r²SCAN+rVV10 predicts that a bilayer of ZrSSe (S-Zr-Se from the bottom) on ZrSSe (Se-Zr-S from the bottom) with its upper layer shifted 1/6 of the cell's long diagonal from AcB BaC stacking (sites lettered from the bottom, anions in capitals, AcB CbA is at 1/3) (remark: not checked against measurements) has an energy relative to AcB CbA stacking of 29.77 meV per unit cell and an interlayer spacing between the facing atomic planes of 3.360 Å.
rev-vdW-DF2 predicts that a bilayer of BiTeCl (Te-Bi-Cl from the bottom) on BiTeCl (Cl-Bi-Te from the bottom) in AcB AcB stacking (sites lettered from the bottom, anions in capitals) (remark: not checked against measurements; sensitive to the choice of valence shells) has an energy relative to AcB CbA stacking of -17.92 meV per unit cell and an interlayer spacing between the facing atomic planes of 3.088 Å.
r²SCAN+rVV10 predicts that a bilayer of BiTeI (Te-Bi-I from the bottom) on BiTeI (I-Bi-Te from the bottom) midway between AcB CbA and AcB AcB stacking (sites lettered from the bottom, anions in capitals) (remark: not checked against measurements) has an energy relative to AcB CbA stacking of 15.13 meV per unit cell and an interlayer spacing between the facing atomic planes of 3.409 Å.